Within r²SCAN, Pd6In2Si (palladium indium silicide) [P-62m, no. 189] is found to have an E_form of -0.59 eV per atom.
CrMn6C3 (chromium manganese carbide) [P63mc, no. 186] was studied in GGA-PBE, where its E_form equals -0.06 eV per atom.
MnAg2Au2 intermetallic [C2/m, no. 12] was studied in GGA-PBE, where its E_form equals -0.02 eV per atom.
MnS [P4/nmm] was studied in GGA-PBE, where its E_form equals -0.65 eV per atom. When MnS (green, I, Fm-3m) is measured, the formation enthalpy is -48.8 kcal/mol.
beta-NaFeO2-type MgN2Si was studied in HSE, where its E_form equals -1.25 eV per atom.
Heusler AlPt2Sc was studied in r²SCAN, where its E_form equals -1.18 eV per atom.
Within r2SCAN+rVV10, CuIrS4 (copper iridium sulfide) [P21/c, no. 14] is found to have an E_form of -0.36 eV per atom.
Li3Sc2As3 (lithium scandium arsenide) [R-3m, no. 166] was studied in r²SCAN, where its E_form equals -1.17 eV per atom.
Within HSEsol, Li2CdAl2Te5 [P3m1] is found to have an E_form of -0.65 eV per atom.
B2 BeTi was studied in r²SCAN, where its E_form equals -0.16 eV per atom.
Na2FeScO4 (sodium iron scandium oxide) [P2/m, no. 10] was studied in r2SCAN+U, where its E_form equals -2.48 eV per atom.
CaSeO4·2H2O [C2/c] was studied in r2SCAN+rVV10, where its E_form equals -1.47 eV per atom. In experiments on it, the formation enthalpy is -407.9 kcal/mol for CaSeO4(H2O)2 (298 K).
wurtzite BeO [P63mc] was studied in GGA-PBE, where its E_form equals -2.73 eV per atom. Measurements on it find a formation enthalpy of -145 kcal/mol (298 K).
Within GGA-PBE, MoSi2-type PdTi2 is found to have an E_form of -0.45 eV per atom.
Within r²SCAN, B2EuF2O3 [P21, no. 4] is found to have an E_form of -3.14 eV per atom.
Within r²SCAN, Al3PSe3 [Pc] is found to have an E_form of -0.93 eV per atom.